Simulation summary

At the r2SCAN level, a Cu atom occupying a Si lattice site (Cu_Si) in 3C-SiC (F-43m, No. 216) shows a dNN(Cu–C) at q = 0 of 2.01 Å, a displacement of Cu from the lattice site in charge state 0 of 0.00 Å, a dNN(Cu–C) at q = -2 of 2.02 Å and a displacement of Cu from the lattice site in charge state -2 of 0.00 Å.